Task: estimate the an independent-particle absorption spectrum with spin-orbit coupling (PBE, with HSE06's shift) result for triclinic AgNaAs2S4 [P1] (gap: HSE06, wavelength: 589, thickness: 500).
Answer: calculated optical absorption edge minus bandgap (with SOC) 0.10 eV, spread in the absorption edge across light polarizations with SOC 0.30 eV, absorption coefficient at 589 nm with SOC 4.22 per μm, solar cell efficiency limit η_max at 500 nm absorber thickness including spin-orbit interaction 22.2 %, n(589 nm) with SOC 3.47 and birefringence at 589 nm with SOC 1.257

Task: estimate the an independent-particle absorption spectrum with spin-orbit coupling (r2SCAN, with HSE06's shift) result for tetragonal SnSr3Te4 [I4/mmm] (gap: HSE06, wavelength: 589, thickness: 500).
Answer: calculated optical absorption edge minus bandgap (with SOC) 0.02 eV, n(589 nm) with SOC 2.67 and birefringence at 589 nm with SOC 0.161